Compound, Space group, System, Theory, Remark, Result
IrCu3Al6, -, "slab model of the (11-20) surface, ~8 Å thick, outermost Al replaced by Co", GGA-PBEsol, -, work function 4.64 eV
CoAl2Si2, C2/m, "(010) surface, 7.3 Å film", vdW-DF3-opt1, -, density of states within about 0.2 eV of the Fermi level 0.325 states/eV per atom
Co3Si(100) slab, I4/mmm, 3.5 Å slab, HSE, -, work function 4.12 eV
NaBaHgSb, F-43m, "neutral Ba vacancy, 32-atom cell, from the pure elements", BLYP, -, defect formation energy 3.24 eV
NpI3(0001) slab, P6_3/m, 9.1 Å slab, DFT-LDA, not the ground state, net moment 1.00 μB/atom
Mn2AlB2 MAB phase, -, "Pd(Mn), 1 out of 10", GGA-PBEsol, -, substitution energy 1.63 eV
MoVSe4, Pmma, "neutral Va(Mo), 24 atoms per supercell, pure elements as reference", optB86b-vdW, doubtful: it includes the strain energy of another functional's geometry, defect formation energy 3.59 eV
Mn2Sn3O8(110) slab, C2/m, 10.5 Å slab, HSE, -, net moment 0.77 μB/atom
Hf2NbTe6, C2/m, "isolated sheet, number of layers: 1", HISS, -, theoretical band gap 0.00 eV
La2PdAl6(10-10) slab, P-3m1, 10.5 Å slab, r2SCAN+SOC, -, density of states within about 0.2 eV of the Fermi level 0.436 states/eV per atom
Pb5CdSe6, C2/m, -, BLYP, doubtful: it includes the strain energy of another functional's geometry, energy of formation -0.56 eV/atom
Ga3Al4P6As, R3m, "neutral Va(Al) (site 4 of 4), 42 atoms per supercell, pure elements as reference", GGA-PBEsol, doubtful, defect formation energy 4.96 eV